First-principles data

Task: estimate the PBEsol result for the band of the antisymmetric Si-O stretch of OH bonded to Si (one mode per cell) at the reacting site after the step Si-O-H* + HfCl4 → Si-O-HfCl3* + HCl (earlier: SiCl4 binds at O-H and loses Cl as HCl, then H2O replaces the grafted group's Cl with OH, releasing HCl (three times)) on SiO$_2$(101) (α-cristobalite, 4.9 single silanols/nm²) (A$_{cell}$ = 1.6 nm²) (remark: not checked against measurements; the product may have lower forms).
Answer: infrared band strength per cell for out-of-plane polarisation 11 km/mol